| compound | symmetry | system | functional | remark | electronic DOS in a window of about ±0.4 eV centered on the Fermi energy [states/eV per atom] |
|---|---|---|---|---|---|
| tetragonal LaPdNiSb2 | No. 129 | neutral Pd vacancy defect (Vac_{Pd}), 30-atom cell | HISS | - | 0.329 |
| triclinic Sb6S2Se2Te5 | No. 2 | - | LDA | doubtful | 0.120 |